First-principles data

- As2 Ca1 Fe2 (P3̄m1): PET-OMat-S (machine-learned potential) (remark: not the ground state) V/N 18.8 Å3/atom
- TiMoNi (I4mm): SevenNet-0 (machine-learned potential) (remark: without LO-TO splitting) maximum zone-center phonon frequency (no LO-TO splitting) 195 cm^-1
- Pb1 Pd1 Ti1 (F4̄3m): LDA V/N 19.6 Å3/atom
- YAu5 (P4/mmm): PBEsol calculated band gap 0.00 eV
- C1 Ga4 N2 O1 (I4̄2m): r²SCAN E_f -0.70 eV per atom
- Ag1 O2 Pb1 (P4/mmm): PBEsol lowest ω_opt(Γ) (< 0 if imaginary) -119.3 cm^-1
- C1 Fe1 Y2 Zn1 (P4/mmm): HSE06 (remark: without LO-TO splitting) maximum zone-center phonon frequency (no LO-TO splitting) 684 cm^-1
- CoPdNi2N (P4/mmm): MACE-MPA-0 (machine-learned potential) (remark: not the ground state) V/N 10.8 Å3/atom
- Ba4 Bi1 O10 P3 (P1): r²SCAN (remark: doubtful: this method may have relaxed the cell to another structure than the given one) average high-frequency dielectric constant 3.760
- Hg1 S3 Zn2 (P6₃mc): PBEsol directional harmonic mean hole mass ⟨1/m_h*⟩⁻¹ 0.319 mₑ, polycrystalline shear modulus in the Voigt-Reuss-Hill approximation 25.72 GPa, polycrystalline Young's modulus (Hill) 68.73 GPa, C11 99.82 GPa, C12 52.04 GPa
- Au1 S1 Sr1 Te2 Y1 (Cmcm): BLYP calculated band gap 0.78 eV
- Bi3 Cl4 Sc1 Se4 (Cm): rVV10 directional harmonic mean hole mass ⟨1/m_h*⟩⁻¹ 1.329 mₑ, polycrystalline shear modulus in the Voigt-Reuss-Hill approximation 13.07 GPa, polycrystalline Young's modulus (Hill) 33.52 GPa, highest Gamma-point phonon wavenumber of the calculated cell 270.6 cm^-1, enthalpy of mixing ΔH_mix from the P63mc end members BiSeCl and ScSeCl -0.619 meV per atom, polycrystalline Poisson's ratio ν (Hill average) 0.282
- Au1 La2 Li1 O2 Te2 (P4̄m2), -0.75% biaxial strain in the (001) plane: PBEsol lowest ω_opt(Γ) (< 0 if imaginary) 40.50 cm^-1
- F6 Mn1 Mo1 (R3̄): MVS net spin moment 0.88 Bohr magnetons per atom
- Li1 O6 Sc1 Sn2 (R3), -2.4% uniaxial strain along [0001]: LDA calculated smallest direct gap 3.038 eV
- C1 N1 Ta1 Zr1 (Pmm2): r2SCAN+D3(BJ)-ATM+SOC E_f -1.23 eV per atom